Calculated properties

rVV10 run on V5CrFe4 in P4/mmm, #123 (remark: doubtful; without LO-TO splitting) finished: highest zone-center phonon = 328 cm⁻¹
BEEF-vdW run on Cr3In in Pm-3n, #223 finished: formation energy = 0.47 eV per atom
Hartree-Fock run on YbFCl in P4/nmm, at 6 GPa (remark: 4f levels left out) finished: median energy of the optical transitions = 20.56 eV
HSE06+D3 run on C6H6N2O4S in Cc, #9, shear strain of +0.75% between the [001] and [010] directions finished: calculated smallest direct gap = 3.921 eV, energy relative to the unstrained cell = 0.002 meV/atom, shear stress = 0.029 GPa